First-principles data

Compound & Symmetry & Functional & Remark & E$_{form}$ [eV/atom] \\
\hline
AlB2-type YB$_{2}$ & P6/mmm & r2SCAN+D3(BJ) & - & -0.67 \\
V$_{5}$Rh$_{4}$Pd & P4/mmm & optB88-vdW & doubtful: it includes the strain energy of another functional's geometry & -0.33 \\